Within r2SCAN, the fcc Cu Σ3(111)[1-10] symmetric tilt GB (coherent twin) with Si solute (substituting for Cu, 6.02 solute atoms per nm²) (remark: the solute's site lies off the boundary plane) is found to have a minimum Si–Cu separation of 2.52 Å, a Bader charge of the Si solute of 0.07 e and a solute-induced expansion normal to the boundary (relative to the clean boundary) of -0.01 Å.